Simulation summary

According to r²SCAN+D3(BJ), TaW3S5Te3 in P3m1 (-2.25% (0001) biaxial strain, out-of-plane dimension fixed) has a N(E) within ~0.4 eV of EF of 0.223 states/eV per atom, a ΔE vs. the undeformed cell of 16.82 meV per atom and a mean biaxial stress (tension positive) of -5.960 GPa.
At the EAM (force field) level, Pd2Pt7AuAg in Cm (-0.5% biaxial strain in the (010) plane) shows a cell volume per atom of 15.1 Å³/atom.
At the PET-OMAD-S+D3(BJ) (machine-learned potential) level, Al4PAs3 in Amm2 shows a cell volume per atom of 21.6 Å³/atom.
At the rMS-RPBEl level, V4Ga2GeC in P-3m1 shows a N(E) within ~0.2 eV of EF of 0.790 states/eV per atom.
According to vdW-DF-cx, Ta2ZnBr6 in C2/m (in the unit cell of Ta2CdBr6) has a computed energy gap of 0.00 eV.
According to DFT-r2SCAN, W3MoO12 in Pmmm (biaxially strained by +0.8% in the (010) plane) has a ΔE vs. the undeformed cell of 2.281 meV per atom and a mean biaxial stress (tension positive) of 3.549 GPa.
At the PET-MAD-S 1.6+D3(BJ) (machine-learned potential) level, YScGaN3 in Imm2 (at 2.5 GPa) shows a cell volume per atom of 11.7 Å³/atom.
At the DFT-r2SCAN level, Ca2LuRuO6 in C2/m shows a me* of 0.86 mₑ.
According to HISS, C2H4N2NiSe4 in P21/c (in the unit cell of C2H4N2NiS4) has a computed minimum direct band gap of 3.031 eV.
According to DFT-HSE06, La3Au3Bi4 in I-43d (at 0.5 GPa) has a computed minimum direct band gap of 0.805 eV.
According to RPA@r²SCAN, TaRhCoCd in I-4m2 has a ΔEf of -0.16 eV atom⁻¹.
According to DFT-HSE06, Pb2SiC in R3m has a N(E) within ~0.2 eV of EF of 0.227 states/eV per atom.